crystal	space group	theory	electronic density of states near the Fermi level (within about 0.2 eV) [states/eV per atom]
Sr2AgPd3Al4	P-4m2	LDA	0.573